formula; system; theory; remark; molecular adsorption energy (negative if bound) [eV]
non-crystalline SiO2 with 4.1 surface OH groups per square nanometer; "MoCl5 adsorbed on a full inhibitor layer of pinacolborane (bound by HBpin + H* → BC6H12O2* + H2; 2.8 per nm²), 1.45 nm² periodic slab model"; HSE06-D3(BJ)//r2SCAN+rVV10; "not checked against measurements; one patch of a glass that a learned potential made; the reference layer relaxed to a lower form; the slab has a lower form"; -0.75
clean Ru(0001) surface; tricarbonyl(cycloheptatriene)molybdenum adsorbed, 1.01 nm² periodic slab model; RPBE//r2SCAN+rVV10; "not checked against measurements; the adsorbed molecule has a nearly broken bond"; -1.31